Calculations on CrPd3Au12 (space group P4/mmm) with DFT-r2SCAN yield a states at Fermi level with spin-orbit coupling of 0.37 per eV per atom.